When RbCdSbBr3Cl3 (No. 1) (+1.6% uniaxial strain parallel to [100]) is calculated with r²SCAN, the computed minimum direct energy gap is 3.459 eV.
In experiments on SrO (NaCl type, Fm-3m), the smallest direct gap is 5.79 eV (single crystal, 2 K, direct gap at X point). When SrO (No. 194) (B4-type starting model) is calculated with TM, the computed minimum direct energy gap is 2.284 eV.
When ordered GaP0.8Sb0.2 (No. 82) is calculated with PBEsol0, the computed minimum direct energy gap is 2.805 eV.
We ran evGW@r2SCAN on RbNa2SbSeS3 (No. 8) and found that its computed minimum direct energy gap is 4.715 eV.
When unstrained In2O3 (Ia-3) is measured, the band gap is 2.7 eV. When In2O3 (No. 60) ((010)-plane biaxial strain: +3%, cell clamped out of plane) is calculated with GLLB-SC, the computed minimum direct energy gap is 2.335 eV.
We ran r2SCAN+SOC on Rb2LiIrBr6 (No. 164) (-1.2% biaxial strain parallel to (11-20)) and found that its computed minimum direct energy gap is 1.804 eV.
We ran r2SCAN+D3(BJ) on LaFBr2 (No. 194) and found that its computed minimum direct energy gap is 4.124 eV.
We ran HSE06 on Cu2CaGeTe4 (No. 121) (-2.4% biaxial strain parallel to (100)) and found that its computed minimum direct energy gap is 1.704 eV, its strain energy per atom is 4.051 meV atom⁻¹ and its avg. in-plane stress (+ = tension) is -0.886 GPa.